formula & symmetry & system & method & remark & result \\
\hline
BAs & F-43m & Cl migration by the interstitial mechanism, zinc-blende, charge +1 & hybrid DFT (HSE06) & - & migration barrier (in all three dimensions) 1.72 eV \\
Ag$_{2}$InGaSe$_{4}$ & No. 82 & $\mathrm{N_{Se}}$, in the growth regime where the defect forms most readily & r2SCAN+rVV10 with HSE06 band edges & - & formation energy with Fermi level at valence band top (charge +1) 3.86 eV; formation energy with Fermi level at valence band top (charge 0) 3.15 eV; formation energy with Fermi level at valence band top (charge -1) 3.50 eV \\
Y$_{4}$C$_{5}$ (110) surface & No. 55 & C-terminated, with C and Y beneath & DFT (r2SCAN) & - & surface energy 1.15 J/m² \\
PbIBr & No. 62 & $\mathrm{H_{i}}$, in the growth regime where the defect forms most readily & r2SCAN+rVV10 with HSE06 band edges & - & formation energy with Fermi level in mid gap 1.72 eV \\
Pb$_{0.938}$Fe$_{0.062}$S & No. 225 & chemically disordered alloy & r2SCAN+rVV10 & - & mean nearest neighbour distances (Pb–S) 2.98 Å; mean nearest neighbour distances (Fe–S) 2.80 Å \\
CdZn$_{4}$Se$_{5}$ & No. 160 & $\mathrm{Li_{Zn}}$, under growth conditions most conducive to the defect, on the 3a site at (0, 0, 0.4) & r2SCAN with HSE06 band edges & - & formation energy with Fermi level at valence band top (charge +1) 1.42 eV; formation energy with Fermi level at valence band top (charge 0) 0.71 eV; formation energy with Fermi level at valence band top (charge -1) 0.83 eV \\
Ca$_{2}$Fe$_{2}$Ge$_{2}$C (100) surface & No. 12 & terminated by half a plane of C, with Ca beneath & DFT (r2SCAN) & - & surface energy 1.48 J/m² \\
Pr$_{3}$WO$_{6}$(BO$_{3}$) & No. 173 & (11-20) slab, Pr-terminated, with Pr and 2 O beneath, from the bulk band edges & hybrid DFT (HSE06) & 4f levels left out & electron affinity 1.12 eV \\
NaPr(SeO$_{4}$)$_{2}$ & No. 2 & $\mathrm{Va_{Na}}$, at the chemical potentials of the host's decomposition phases & r2SCAN with HSE06 band edges & further charges may be stable & formation energy with Fermi level at valence band top (charge 0) 2.06 eV; formation energy with Fermi level at valence band top (charge -1) 3.54 eV \\
BaTe$_{2}$ (001) surface & No. 62 & Te-terminated, with Ba beneath, from the bulk band edges & r2SCAN+rVV10 & - & ionization potential 3.99 eV \\
TiCuSi$_{2}$ (100) surface & No. 129 & TiCuSi$_{2}$-terminated, with TiCuSi$_{2}$ beneath & DFT (r2SCAN) & - & outer atoms move out from slab middle (Ti) -0.11 Å; outer atoms move out from slab middle (Cu) -0.01 Å \\
Ag2 Ce1 Ge2(1 0 1) slab & I4/mmm & Ag termination above Ge and, on the other side, Ce termination above Ag & DFT (r2SCAN) & - & mean surface energy 1.25 J/m²; mean tensile surface stress averaged over directions 0.4 N/m \\
C7H6Cl2N4 & P21/c & S on Cl's site, site 4e at 0.39 0.1 0.78, in equilibrium with the phases into which the crystal would decompose & r2SCAN+rVV10 with HSE06 band edges & - & formation energy with Fermi level at valence band top (charge +1) 1.14 eV; formation energy with Fermi level at valence band top (charge 0) 1.75 eV; formation energy with Fermi level at valence band top (charge -1) 3.94 eV \\
FeAs$_{4}$ & No. 20 & $\mathrm{H_{i}}$, in the growth regime where the defect forms most readily & r2SCAN with HSE06 band edges & - & formation energy with Fermi level at valence band top (charge +1) 0.55 eV; formation energy with Fermi level at valence band top (charge -1) 3.30 eV \\
Sc2TaRu3 & Cmmm & (130) surface, ending in half a plane of Ru over Sc2Ta & DFT (r2SCAN) & - & tensile surface stress averaged over directions 0.9 N/m \\
C$_{10}$H$_{10}$Na$_{2}$O$_{8}$S$_{2}$ & No. 14 & $\mathrm{N_{O}}$, Wyckoff position 4e at (0.18, 0.61, 0.84), chemical potentials fixed by the host's decomposition products & r2SCAN+rVV10 with HSE06 band edges & - & formation energy with Fermi level at valence band top (charge +1) 2.18 eV; formation energy with Fermi level at valence band top (charge 0) 2.35 eV; formation energy with Fermi level at valence band top (charge -1) 5.31 eV \\